Compound & Space group & Theory & Formation enthalpy [eV per atom] \\
\hline
orthorhombic RuSSe & Pmn2$_1$ & r2SCAN meta-GGA & -0.57 \\